Calculated properties

According to r2SCAN meta-GGA, MgCoB4 (Cmmm) (spin-orbit: if heavy) has a logarithmic average phonon frequency ω_log in r2SCAN, including any spin-orbit correction of 54.0 meV and a λ⟨ω²⟩ (r2SCAN, with any SOC correction) of 846 meV². According to a learned potential, harmonic, on a structure that the potential relaxed and DFT didn't, KPN2 (#122) has a frequency of the softest zone-centre optic mode with a machine-learning interatomic potential (negative when imaginary) of 108 cm^-1, a ML-potential frequency of the top Gamma-point phonon excluding the LO shift of 1220 cm^-1, a lowest phonon frequency at cell-doubling wavevectors from a machine-learning potential (negative if imaginary) of 55 cm^-1, a most negative phonon frequency (MLIP, 0 if no imaginary modes) of 0 cm^-1, a maximum phonon frequency (machine-learning potential) of 1271 cm^-1 and an average phonon frequency from a machine-learning interatomic potential of 491 cm^-1.